(11-2)-oriented Mn2Ga2Ge surface in C2/m
functional: DFT (r2SCAN)
surface energy: 1.1 J/m²

(001)-oriented Sr8MnHf7N16 surface in C2/m
functional: DFT (r2SCAN)
surface energy: 1.7 J/m²

(110)-oriented Ag26HgF27 surface in Fm-3m
functional: DFT (r2SCAN)
surface energy: 0.5 J/m²

(102)-oriented La6Pt2N surface in P21/c
functional: DFT (r2SCAN)
remark: perhaps lowered by a distortion
surface energy: 0.8 J/m²

AlSiCN in Pmc21, (160) surface
functional: DFT (r2SCAN)
surface energy: 2.6 J/m²

(111)-oriented DyTl3 surface in Pm-3m
functional: DFT (r2SCAN)
surface energy: 0.6 J/m²

NbW4 in C2/m, (11-1) surface
functional: DFT (r2SCAN)
surface energy: 3.8 J/m²

MnRh in Pm-3m, (210) surface
functional: DFT (r2SCAN)
surface energy: 2.2 J/m²

(001)-oriented Tl2ThTe3 surface in P21/m
functional: r²SCAN+rVV10
surface energy: 0.2 J/m²

(11-1)-oriented Sr15BeCo8Nb8O48 surface in P1, no spin
functional: r²SCAN+U
remark: may be polar
surface energy: 1.3 J/m²

(02-21)-oriented La3Pd4 surface in R-3
functional: DFT (PBEsol)
surface energy: 1.1 J/m²

CaSnSe2 in R-3m, (10-17) surface
functional: r²SCAN+rVV10
surface energy: 0.4 J/m²

W2MnB2 in P4/mbm, (100) surface
functional: DFT (r2SCAN)
surface energy: 3.3 J/m²

(211)-oriented Ta16W11Os5 surface in Im-3m
functional: DFT (r2SCAN)
surface energy: 3.5 J/m²

(111)-oriented La3Ga surface in Pm-3m
functional: DFT (r2SCAN)
surface energy: 0.8 J/m²

CuNb8Mo3O30(O2) in P1, (100) surface
functional: DFT (r2SCAN)
surface energy: 0.3 J/m²

(101)-oriented ZrCoGa2 surface in I4mm
functional: DFT (r2SCAN)
surface energy: 1.9 J/m²

(010)-oriented Ag3CdIn surface in P21/m
functional: DFT (r2SCAN)
surface energy: 0.7 J/m²

(130)-oriented Mg3RhSn surface in Cmcm
functional: DFT (r2SCAN)
surface energy: 0.9 J/m²

(210)-oriented Nb3Tc surface in P4/mmm
functional: DFT (r2SCAN)
surface energy: 2.9 J/m²

Cs10SbAsS8Cl4 in Imm2, (100) surface
functional: DFT (r2SCAN)
surface energy: 0.2 J/m²

(101)-oriented NaAg8Al4 surface in I4/mmm
functional: DFT (r2SCAN)
surface energy: 1.0 J/m²

(100)-oriented caesium tungstate surface in C2/m
functional: r²SCAN+rVV10
surface energy: 0.3 J/m²

(01-15)-oriented Dy3Se2 surface in R-3m
functional: r²SCAN+rVV10
surface energy: 0.8 J/m²